{"formula": "monoclinic ZrO2", "case": "O-site C (C_{O}), charge -1, spin 1/2, on the O site with 4 Zr at a mean 2.21 Å, about C1 symmetry, nucleus: Zr with 6 O at 2.07 to 2.32 Å and 1 C at 2.19 Å, 2.19 Å from the atom with the most spin", "xc": "PBEsol on HSE06 geometries", "remark": "this charge is never the stable one; the isotropic part is numerically unsure by about 3 MHz; the isotropic part lacks core polarization", "isotropic component of the ⁹¹Zr hyperfine tensor [MHz]": -30.7}
{"formula": "ordered Hf0.5Zr0.5O2", "sg": "Pc", "case": "Al–vacancy defect pair (Al_{Hf}–Va_{O}), polar orthorhombic phase, Hf and Zr in alternate (001) planes, charge +2, spin 1/2, on the O site with 2 Hf and 2 Zr at a mean 2.19 Å, about C1 symmetry, nucleus: Zr with 7 O at 2.01 to 2.36 Å, 2.36 Å from the atom with the most spin", "xc": "PBEsol on HSE06 geometries", "remark": "the isotropic part is numerically unsure by about 3 MHz; the isotropic part lacks core polarization", "isotropic component of the ⁹¹Zr hyperfine tensor [MHz]": 2.44}